Calculated properties

According to DFT-HSE06, Ru5Ni (space group P4/mmm) has a density of states N(E) averaged over approximately EF ± 0.2 eV of 0.827 states/eV per atom, a Hill shear modulus of 190.3 GPa, an aggregate Young's modulus Y (VRH) of 478.0 GPa, a C11 of 616.6 GPa, a C12 of 135.0 GPa and a C13 of 244.5 GPa.
At the DFT-PBEsol level, tetragonal CoFe2Ni2Pt (space group P4mm) (-2.4% biaxial strain in the (110) plane, other dimensions held) shows a density of states N(E) averaged over approximately EF ± 0.2 eV of 1.002 states/eV per atom, a spin polarization around the Fermi energy of -51.73 %, a largest local spin magnetic moment μ_spin of 2.630 μ_B, an E_strain of 21.84 meV/atom and a mean in-plane stress (negative in compression) of -13.35 GPa.
At the DFT-r2SCAN level, cubic Mn4RuTa (space group F-43m) (-1% biaxial strain in the (111) plane) shows a density of states N(E) averaged over approximately EF ± 0.2 eV of 0.870 states/eV per atom, an E_strain of 3.986 meV/atom and a mean in-plane stress (negative in compression) of -5.355 GPa.
At the DFT (LDA) level, Zr2CS MAX phase (space group P63/mmc) (-3% biaxial strain in the (10-10) plane) shows a density of states N(E) averaged over approximately EF ± 0.2 eV of 0.179 states/eV per atom.
According to DFT-PBEsol, rhombohedral Cl6CrMg (space group R-3) has a density of states N(E) averaged over approximately EF ± 0.2 eV of 0.524 states/eV per atom, a spin polarization around the Fermi energy of 99.92 % and a largest local spin magnetic moment μ_spin of 2.107 μ_B.
At the vdW-DF-cx level, AgCu2AuSn2 (space group I4mm) (+1.8% shear strain between [110] and [001]) shows a density of states N(E) averaged over approximately EF ± 0.2 eV of 0.303 states/eV per atom, an E_strain of 0.227 meV/atom and a shear stress of 0.207 GPa.
According to r2SCAN-L, trigonal Au2LaP2Sr (space group P-3m1) (-3.6% uniaxial strain along [11-20], other dimensions held) has a density of states N(E) averaged over approximately EF ± 0.2 eV of 0.352 states/eV per atom.
According to DFT-PBEsol, tetragonal BiTi2V (space group P4/mmm) has a density of states N(E) averaged over approximately EF ± 0.2 eV of 0.893 states/eV per atom, a Fermi-surface average of vF of 2.898 10⁵ m/s, a Hill shear modulus of 53.62 GPa, an aggregate Young's modulus Y (VRH) of 140.9 GPa, a C11 of 197.6 GPa and a C12 of 99.42 GPa.
According to DFT-r2SCAN, rhombohedral F6MnTl (space group R-3) (on the lattice of TlCoF6) (remark: doubtful: the run may have ended in a false, metastable or unconverged electronic or spin state) has a density of states N(E) averaged over approximately EF ± 0.2 eV of 0.084 states/eV per atom, a spin polarization around the Fermi energy of -13.02 % and a largest local spin magnetic moment μ_spin of 2.476 μ_B.
According to DFT-HSE06, monoclinic ordered BaRhSi1.5Ge1.5 (space group C2) (-2.25% uniaxial strain along [001], other dimensions held) has a density of states N(E) averaged over approximately EF ± 0.2 eV of 0.347 states/eV per atom, an E_strain of 5.046 meV/atom and a uniaxial tensile stress (negative in compression) of -3.722 GPa.
According to AM05, T′-lanthanum copper oxide (+3% biaxial strain in the (110) plane) has a density of states N(E) averaged over approximately EF ± 0.2 eV of 0.137 states/eV per atom.
At the r2SCAN+D3(BJ) level, tetragonal Ca3Cu2Mg (space group P4/mmm) shows a density of states N(E) averaged over approximately EF ± 0.2 eV of 0.779 states/eV per atom.
According to DFT (LDA), TaIrGe (space group P-62m) (on the lattice of TaNiGe) has a density of states N(E) averaged over approximately EF ± 0.2 eV of 0.767 states/eV per atom.
At the DFT-PBEsol level, tetragonal As2LaNiPd (space group I-4m2) (+1.5% biaxial strain in the (110) plane) shows a density of states N(E) averaged over approximately EF ± 0.2 eV of 0.413 states/eV per atom, an E_strain of 3.848 meV/atom and a mean in-plane stress (negative in compression) of 2.229 GPa.
According to DFT-PBEsol, tetragonal AlBaPdSi2 (space group I-4m2) (on the lattice of CaPdAlSi2) has a density of states N(E) averaged over approximately EF ± 0.2 eV of 0.240 states/eV per atom, a polarization-averaged intraband plasma energy of 4.123 eV, a ħω_p,ab of 4.520 eV, a bare c-axis plasma frequency ωp,c of 3.181 eV, an orientation-averaged ρλ product of 20.51 10⁻¹⁶ Ω m² and an in-plane ρλ product of 18.13 10⁻¹⁶ Ω m².
At the DFT-r2SCAN level, orthorhombic Ag3Li5 (space group Cmmm) shows a density of states N(E) averaged over approximately EF ± 0.2 eV of 0.325 states/eV per atom.